| formula | system | functional | remark | minimum bond distance r_min(Ta–N) [Å] | maximum bond distance r_max(Ta–N) [Å] | bond length between surface Ta and adsorbate C [Å] |
|---|---|---|---|---|---|---|
| distorted cubic TaN(100) without adsorbates | surface Ta atom (bonded to 5 N, and to C of the adsorbate; 0.3 Å below the adsorbate-free surface's top heavy atom; one of 2 alike) beside intact adsorbed Mo(CO)6, coverage 0.65 per nm² | r2SCAN+rVV10 | the thin slab distorts; the surface is metastable, as it has a lower form | 2.21 | 2.48 | 2.03 |